Crystal & Symmetry & Case & Functional & Remark & Result & lab value \\
\hline
HoOF & R-3m & - & GGA-PBEsol & - & lattice parameter a 3.774 Å; unit-cell parameter c 18.81 Å; crystal density 8.584 g/cc; nearest-neighbor distance averaged over all atoms 2.295 Å; min. internuclear distance 2.234 Å & a = 3.801, c = 18.95 Å (rhombohedral, hexagonal axes); HoOF (phase not stated): density 8.4 g/cm³ \\
baddeleyite (ZrO$_2$) & - & Mo$_\text{Zr}$ defect, 1 in 8 & r²SCAN & - & lattice parameter a 5.142 Å; b-axis length 5.204 Å; unit-cell parameter c 5.308 Å; average bond length at the dopant site (7 nearest neighbors) 2.114 Å; volumetric strain based on volume per atom -1.209 % & - \\
TiAu$_4$Zn$_3$ & P4/mmm & Ni$_\text{Au}$ defect, 1 in 16 & r²SCAN & - & lattice parameter a 4.416 Å; unit-cell parameter c 6.472 Å; average bond length at the dopant site (8 nearest neighbors) 2.629 Å; volumetric strain based on volume per atom -1.406 % & - \\
Ag3InP2O8 & C2/m & - & HSE & - & lattice parameter a 8.762 Å; b-axis length 5.550 Å; unit-cell parameter c 7.396 Å; crystal density 5.819 g/cc; nearest-neighbor distance averaged over all atoms 1.734 Å; lattice angle β of the conventional cell 94.43 deg & - \\
Y3MnAlS7 (yttrium manganese aluminum sulfide) & P63, #173 & substitutional bismuth impurity at the sulfur site (Bi_S) (site 3 of 3), substitution level 1/14 & r²SCAN & not the ground state & lattice parameter a 9.784 Å; unit-cell parameter c 6.223 Å; average bond length at the dopant site (5 nearest neighbors) 2.998 Å; volumetric strain based on volume per atom 3.133 % & - \\
RhPt5Zn6 & P2/m & - & r²SCAN & - & lattice parameter a 4.437 Å; b-axis length 5.773 Å; unit-cell parameter c 6.690 Å & - \\
orthorhombic CaTiO$_3$ & Pnma & Bi$_\text{Ca}$ defect, 12.5% Bi & r²SCAN & - & lattice parameter a 5.472 Å; b-axis length 7.660 Å; unit-cell parameter c 5.376 Å; average bond length at the dopant site (8 nearest neighbors) 2.500 Å; volumetric strain based on volume per atom 1.134 % & - \\
FrZnI$_3$ & Cmc2$_1$ & - & r²SCAN & - & lattice parameter a 8.513 Å; b-axis length 15.09 Å; unit-cell parameter c 7.064 Å; crystal density 4.897 g/cc; nearest-neighbor distance averaged over all atoms 2.889 Å; min. internuclear distance 2.585 Å & - \\
AlB2-type TiB2 & P6/mmm & Pt substituting for Ti, 1 in 8 & r²SCAN & - & lattice parameter a 3.036 Å; unit-cell parameter c 3.246 Å; average bond length at the dopant site (12 nearest neighbors) 2.440 Å; volumetric strain based on volume per atom 1.480 % & - \\
T′-La$_2$CuO$_4$ & - & P$_\text{Cu}$ defect, 1 in 5 & r²SCAN & - & lattice parameter a 4.063 Å; unit-cell parameter c 12.88 Å; average bond length at the dopant site (4 nearest neighbors) 1.534 Å; volumetric strain based on volume per atom 5.747 % & - \\
Ba$_3$Ru$_2$NiO$_9$ & P-3m1 & Ir$_\text{Ru}$ defect, 1 in 4 & GGA-PBEsol & not the ground state; doubtful & lattice parameter a 5.624 Å; unit-cell parameter c 6.900 Å; average bond length at the dopant site (6 nearest neighbors) 1.964 Å; volumetric strain based on volume per atom 0.255 % & - \\
Au$_3$Cu & Pm-3m & Hf$_\text{Au}$ defect, 8.33% Hf & r²SCAN & - & lattice parameter a 4.031 Å; average bond length at the dopant site (12 nearest neighbors) 2.834 Å; volumetric strain based on volume per atom 1.581 % & - \\